## Pb3Ti2SnO9 (space group P4/mmm)
optB88-vdW results
computed band gap: 1.85 eV

## CdZnS2 (space group P-4m2), at 4.5 GPa
r²SCAN results
electron effective mass m*: 0.18 m0

## ZrS2, 2D sheet
r²SCAN results
remark: without LO-TO splitting
highest-frequency Γ mode without LO–TO splitting: 347 cm^-1

## ordered Hf0.25Zr0.5Ti0.25O2 (space group P-4m2), under 16 GPa pressure
PBEsol results
a: 3.464 angstrom
c-axis lattice parameter: 9.956 angstrom
calculated density: 7.463 g cm⁻³
⟨d_NN⟩: 2.016 angstrom
smallest first-neighbour distance of hafnium: 2.035 angstrom
first-shell Hf bond distance (max.): 2.035 angstrom